{"formula": "In2Al2Te5S", "sg": "Cm", "xc": "r2SCAN+D3(BJ)", "ρ [g/cm3]": 5.129, "mean NN distance [Å]": 2.601, "cell parameter a [Å]": 21.89, "b lattice parameter [Å]": 4.109, "lattice parameter c [Å]": 6.884, "conventional unit cell angle β [deg]": 94.26}
{"formula": "Fe2Al", "sg": "I4/mmm", "xc": "MEAM (force field)", "single-crystal elastic constant C11 [GPa]": 159.7, "single-crystal elastic constant C12 [GPa]": 178.8, "single-crystal elastic constant C13 [GPa]": 88.02, "single-crystal elastic constant C33 [GPa]": 236.1, "single-crystal elastic constant C44 [GPa]": 75.32}
{"formula": "AlAuS2", "sg": "#84", "case": "neutral Al vacancy, cell size N_atoms = 32", "xc": "HSE06", "computed largest Eg near the Fermi energy [eV]": 2.659, "computed E_gap (HOMO-LUMO) [eV]": 0.781, "net magnetic moment of the simulation cell (spin only) [μ_B]": 3, "largest single-site spin moment (m_max) [μ_B]": 0.386}
{"formula": "ordered Hf0.5Zr0.5Cr2", "sg": "#216", "case": "substitutional vanadium on the Cr site, 1 out of 16", "xc": "r2SCAN", "density of states N(E) averaged over approximately EF ± 0.4 eV [states/eV per atom]": 0.766}
{"formula": "Y5Si3", "sg": "#193", "case": "substitutional Al on the Si site, 1 out of 12", "xc": "LDA", "density of states N(E) averaged over approximately EF ± 0.4 eV [states/eV per atom]": 0.712}
{"formula": "CoFe2", "sg": "#139", "case": "(110)-oriented surface, 5.9 Å thick", "xc": "HSE12s", "remark": "doubtful: the cells may be in different spin or electronic states, so their differences needn't come from the stated change", "work function [eV]": 4.5}
{"formula": "Ga2RhSr6", "sg": "#157", "case": "neutral Ga vacancy, cell size N_atoms = 27", "xc": "r2SCAN", "mean radial shift ⟨Δr⟩ of the defect's first neighbours (negative if inward) [Å]": 0.102, "greatest distance moved by any host atom [Å]": 0.210}
{"formula": "Hf3Zr2S5Se5", "sg": "Cm", "xc": "TASK", "directionally averaged hole effective mass (harmonic mean) [m_e]": 0.349}
{"formula": "Ti4Co7Ge6", "sg": "Im-3m", "case": "W substituting for Ge, 1 in 12", "xc": "PBEsol", "ΔE_sub [eV]": 1.7}
{"formula": "InBaP", "sg": "#62", "xc": "LDA", "remark": "doubtful: it includes the strain energy of another functional's geometry", "formation enthalpy [eV/atom]": -0.8}
{"formula": "α-ZrI2", "sg": "P21/m", "case": "sheet, 2 layers", "xc": "PET-MAD-S 1.6+D3(BJ) (machine-learned potential)", "energy of cleavage [J/m²]": 0.3}
{"formula": "PtFr5PoO2", "sg": "#123", "case": "neutral O vacancy, cell size N_atoms = 36", "xc": "PBEsol", "remark": "doubtful: the average over energy may be far from the value at the Fermi level itself, and can even change the other way", "density of states N(E) averaged over approximately EF ± 0.4 eV [states/eV per atom]": 0.518}